The ligand transfer F* + SiCl(CH3)3 → Cl* + SiF(CH3)3, which hands Cl to a top Al atom (originally bonded to 5 F) on five-coordinate site of α-AlF3(01-12) (1.92 nm² surface cell) was studied in HSE06-D3(BJ)//r²SCAN+rVV10 (remark: not checked against measurements; the ligand ends on another atom), where its ΔEr from the lowest-energy bound state found to the separated products equals 1.73 eV. Within DFT (r2SCAN), V on Ni's site in NiSi [Pnma] (rich limits set by the pure elements or spontaneous vacancies, ignoring other compounds) (remark: not checked against measurements) is found to have a heat of solution of bulk vanadium at the Ni-rich limit of 1.19 eV and a heat of solution of bulk vanadium at the Si-rich limit of 0.24 eV. Within r²SCAN on HSE06 geometries, the Ti-Si pair (TiZr–SiZr) in monoclinic zirconium(IV) oxide (q = +1, S = 1/2, approximately C1 symmetry) (remark: a lower, rearranged state exists) is found to have a spin population summed over all O atoms of 1.02 electrons, a spin population summed over all Si atoms of -0.01 electrons, a spin population summed over all Ti atoms of 0.00 electrons and a spin population summed over all Zr atoms of -0.02 electrons. Within r²SCAN on r²SCAN+rVV10 geometries, one Cl2 molecule in amorphous TiSi2O6 (at one cell's bottleneck, in a ring of 1 Ti, 5 Si and 6 O atoms, centred 1.86 Å from the nearest atom of the undisturbed glass, closest contact Cl to O 2.69 Å) (remark: not checked against measurements; a learned potential made the glass; for the intact gas, which may also react with the glass) is found to have an activation energy of permeability (peak of the lowest-barrier path across the glass, gas-phase reference) of 2.45 eV and a diffusion activation energy ED (maximum along the most favourable pathway through the glass, measured from the most stable site) of 2.43 eV. An O atom (bonded to 2 In and 2 Zn; to 1 In and 2 Zn without the defect; 3.86 Å from the defect) at an O vacancy holding two H (charge +2; as one H on metal and a hydroxyl; the missing O was bonded to 3 In; nearest metals In at 1.9 Å, In at 2.3 Å, In at 2.7 Å, Zn at 3.3 Å and Zn at 3.4 Å) in amorphous InZnO_x (In/Zn = 1/1) was studied in LAK on r²SCAN geometries (remark: such values missed their lab check; a learned potential made the glass; includes a lasting rearrangement of the glass; the sign means little, as η is near 1), where its C_Q (e²qQ/h) of ¹⁷O equals 2.35 MHz. polar orthorhombic HfO2 (space group 29) with cation-site Lu at 6.25% and compensating O vacancies on 1.56% of the O sublattice ((111) film, εxx = εyy = +2%, single SQS cell (Hf30Lu2O63)) was studied in DFT (PBEsol) (remark: not checked against measurements), where its mean strain-clamped static permittivity, electronic plus ionic equals 25.2, its out-of-plane static dielectric constant at fixed strain equals 23.3, its average high-frequency dielectric constant ε∞ equals 5.06, its εa at fixed strain (static, long axis) equals 21.2, its static relative permittivity εr along the b axis at constant strain equals 27.1 and its εc at fixed strain (static, polar axis) equals 27.3. A B antisite on the N site (BN) in boron nitride (BN) [F-43m] (charge 0, spin 1, about Cs symmetry, nucleus: N with 4 B at 1.55 to 1.58 Å, 2.6 Å from the atom with the most spin, mean of 2 alike) was studied in r²SCAN on HSE06 geometries (remark: the ground state is unsure; in a test radical the isotropic part was over 25% off the all-electron value), where its ¹⁴N isotropic hyperfine coupling constant equals 4.91 MHz and its dipolar hyperfine coupling T of ¹⁴N (A∥ = A_iso + 2T) equals 1.56 MHz. an isolated N atom adsorbed on the clean α-Al2O3(0001) surface was studied in rev-vdW-DF2 (remark: not checked against measurements), where its adsorption energy referenced to the isolated gas-phase atom (negative if bound) equals -1.295 eV.